Computed values

r²SCAN predicts that a defect pair of a F-for-O substitution and H at an interstitial site in rock-salt MgO (charge 0, C3v symmetry, local vibrational mode: the highest of 2, 2-fold degenerate) has a vibrational frequency in the harmonic approximation of 1629 cm^-1, an ω_harm (reduced displacement set for functional comparison) of 1631 cm^-1 and a harmonic frequency with the defect's H replaced by D of 1171 cm^-1.